## orthorhombic CuTiTeO5 (space group P2_12_12_1)
r2SCAN+rVV10 results
ΔE_f: -1.87 eV atom⁻¹

## monoclinic Zr2(PO2F2)2(PO3F)(PO4)F (space group P2_1/m)
HSE results
calculated E_g (direct): 6.37 eV

## tetragonal AmCo2 (space group I4_1/amd)
r²SCAN results
theoretical density: 12.64 g/cc
energy above the convex hull of competing phases: 36 meV/atom
cohesive energy (E_coh): 3.88 eV atom⁻¹
DOS at E_F: 1.31 per eV per atom

## monoclinic BeAl2S4 (space group Pc)
r2SCANh results
magnetic moment per atom: 0.00 μ_B/atom

## orthorhombic Co5Ga6 (space group Immm), (001) surface plane
r²SCAN results
surface energy per unit area: 1.47 J/m^2

## wurtzite GeSi (space group P63mc)
r²SCAN results
magnetic moment per atom: 0.00 μ_B/atom

## orthorhombic FeCo2Ga4 (space group Cmmm)
r²SCAN results
largest atomic magnetic moment: 2.21 Bohr magnetons
μ_0M_s: 0.12 T
absolute spin polarisation at the Fermi level: 9 %
E(lowest non-FM order) − E(FM): 6 meV per magnetic atom

## cubic Nb3Tc (space group Fm-3m)
r²SCAN results
bulk modulus B_0: 215 GPa

## monoclinic AlSnTaO6 (space group P2)
r2SCAN+rVV10 results
ΔE_f: -2.79 eV atom⁻¹

## CaTaWC (space group Cmcm)
r²SCAN results
average volume per atom: 20.6 A^3/atom

## rhombohedral Er2Mn3Co4B6 (space group R-3m)
r²SCAN results
average volume per atom: 11.3 A^3/atom

## trigonal Li4SrIn4Ge4 (space group P-3m1)
r²SCAN results
average volume per atom: 22.0 A^3/atom